* GaAs (space group F-43m), under a constant hydrostatic pressure of 4 GPa, in tension along [111], other stresses relaxed, stress and strain counted from the hydrostatic state: r²SCAN true tensile stress (at 1% tensile strain) 1.56 GPa, true tensile stress (at 2.5% tensile strain) 3.85 GPa, true tensile stress (at 5% tensile strain) 7.44 GPa, true tensile stress (at 7.5% tensile strain) 10.6 GPa, true tensile stress (at 10% tensile strain) 13.5 GPa, true tensile stress (at 12.5% tensile strain) 15.7 GPa
* BN (space group F-43m), in tension along [111], other stresses relaxed: RPBE true tensile stress (at 1% tensile strain) 8.90 GPa, true tensile stress (at 2.5% tensile strain) 21.0 GPa, true tensile stress (at 5% tensile strain) 37.8 GPa, true tensile stress (at 7.5% tensile strain) 49.2 GPa, true tensile stress (at 8.8% tensile strain) 51.5 GPa, true tensile stress (at 9.6% tensile strain) 52.1 GPa